[DFT (r2SCAN)] 4H-SiC, Si-site vanadium, Wyckoff 2a site, 4-fold coordinated by C, mean neighbour distance 1.88 Å: distance from the V atom to its nearest neighbour, C (charge 0) = 1.96 Å, displacement of the V atom from the lattice site (charge 0) = 0.05 Å, distance from the V atom to its nearest neighbour, C (charge -1) = 2.02 Å, displacement of the V atom from the lattice site (charge -1) = 0.08 Å